Mg4SnSiO8 (#10)
functional: GGA-PBE
electron effective mass: 0.35 m0

Y2MgZrO6 (#14)
functional: GGA-PBEsol
remark: doubtful
electron effective mass: 1.23 m0

NaBiHf2O6 (#121)
functional: GGA-PBEsol
electron effective mass: 0.46 m0

PbSnO3 (I4/m)
functional: GGA-PBE
electron effective mass: 0.52 m0

Ba3Pb3Ta4S16 (#12)
functional: GGA-PBEsol
electron effective mass: 0.91 m0

InGa5N6 (#8), +1% uniaxial strain along [001]
functional: r²SCAN
electron effective mass: 0.15 m0

Mg2HfZrO6 (#123)
functional: GGA-PBEsol
electron effective mass: 0.24 m0

ScGaAl2O6 (R3)
functional: GGA-PBEsol
electron effective mass: 0.46 m0